Simulation summary

PBE predicts that FePtPdNi in #47 ((001) plane strained biaxially by +2%) has a magnetic moment per atom of 1.17 μ_B/atom.
WC gives a two-dimensional crystal of NiBr2 (nickel bromide) a magnetic moment per atom of 0.67 μ_B/atom.